Calculated properties

VRh (P4/mmm, No. 123)
functional: DFT-r2SCAN
formation energy per atom: -0.40 eV atom⁻¹

Ba4V2O8Te (R-3m, No. 166)
functional: DFT-r2SCAN
formation energy per atom: -2.94 eV atom⁻¹

Ba2Ca13Pt6In3 (C2/m, No. 12)
functional: DFT-r2SCAN
formation energy per atom: -0.76 eV atom⁻¹

CrRe2N2 (P63/mmc), no spin
functional: DFT-r2SCAN
formation energy per atom: -0.20 eV atom⁻¹

V5B6 (I41/amd)
functional: revTPSS
formation energy per atom: -0.92 eV atom⁻¹

La4Cu2Te3 (C2/m, No. 12)
functional: DFT-PBEsol
formation energy per atom: -1.10 eV atom⁻¹

KZr10O2N9 (R3m, No. 160)
functional: DFT-r2SCAN
formation energy per atom: -2.09 eV atom⁻¹

CeCmO4 (P4/mmm, No. 123)
functional: DFT-r2SCAN
formation energy per atom: -3.36 eV atom⁻¹